Computed values

compound, system, functional, remark, result
reaction Ru(C2H5)Cp(CO)2* + O* → Ru(C2H4)Cp(CO)2* + OH* on Ru(0001) precovered with 7.5 O per nm², supercell area of 1.59 nm², harmonic transition-state theory on RPBE//rev-vdW-DF2, "an adsorbed state may be short-lived; may be too fast, as any rise to the separated fragments isn't counted", "log10 of the forward rate constant in s⁻¹ (200 °C, per site at unit coverages) -5.3; log10 of the forward rate constant in s⁻¹ (300 °C, per site at unit coverages) -2.1; log10 of the forward rate constant in s⁻¹ (400 °C, per site at unit coverages) 0.2"
formation of cyclo[C(CHCH)CHCHCHCHCH]* and H* from cyclo[C(CHCH2)CHCHCHCHCH]* on the Mo(110) facet, -, harmonic transition-state theory on RPBE//rev-vdW-DF2, -, "log10 of the forward rate constant in s⁻¹ (200 °C) 7.4; log10 of the forward rate constant in s⁻¹ (300 °C) 8.5; log10 of the forward rate constant in s⁻¹ (400 °C) 9.2; log10 of the backward rate constant in s⁻¹ (300 °C, per site at unit coverages) 5.3; log10 of the reaction probability per collision from the gas (300 °C) 0.0"